Ir₄PdSc₅(1 1 0) (P4/mmm), 8.9 Å film | optB86b-vdW (remark: doubtful: it includes the strain energy of another functional's geometry) | γ_surf: 2.03 J/m²
BiIrTh(1 1 0) (F4̄3m), 4.8 Å film | HISS | EA: 2.90 eV